Calculated properties

DFT-PBE gives Rb3NbSe4 [I-42m] (at 1.5 GPa) an average electron effective mass of 1.04 m0.
DFT-r2SCAN predicts that ZrSn3S8 [R-3m] has an average electron effective mass of 0.46 m0.
DFT-PBE gives ordered Cd0.2Zn0.8S0.2Se0.8 [Imm2] an average electron effective mass of 0.10 m0.
GFN1-xTB (tight binding) predicts that AlB3N4 [Imm2] (at 1 GPa) has an average electron effective mass of 1.00 m0.